Computed values

anatase-type TiO2 containing 1 oxygen vacancy and 1 Ti-site Be for every 12 formula units (configuration: lowest energy found, stress: zero, space group: Cm, axes: ideal anatase with a ≤ b) was studied in DFT-PBEsol (remark: the same calculation in PBEsol on the r2SCAN+rVV10 structure missed its lab check), where its aa component of the electronic dielectric tensor equals 6.14, its optical dielectric constant along the b axis equals 5.90 and its cc component of the high-frequency dielectric tensor ε∞ equals 5.74.